compound  symmetry  case  theory  result  lab value
intermetallic Ta3Mo2  I4/mmm, no. 139  -  PBEsol  volume 16.6 A^3/atom  -
GaAs  P42/mnm  (100) surface, 17.3 Å film  PBEsol+D3(BJ)  E_vac − E_CBM 4.19 eV  GaAs (F-43m): electron affinity = 4 eV (single crystal, (100) face, photoemission yield spectroscopy)
Y5Fe2  C2/c  -  r²SCAN  minimum nearest-neighbour distance 2.624 Å  -
intermetallic MgRhPdZn  F-43m, no. 216  magnesium-site calcium, 1 in 8  rev-vdW-DF2  N(E) within ~0.4 eV of EF 0.323 states/eV per atom  -